Calculated properties

amorphous phase of In-Ga-Zn-O with 5:1:6 cation stoichiometry, Zn atom (bonded to 5 O at 1.98 to 2.47 Å), defect-free, quenched sample 6
functional: LAK on r2SCAN geometries
remark: such values missed their lab check; a learned potential made the glass
⁶⁷Zn quadrupole coupling constant (C_Q): -23.2 MHz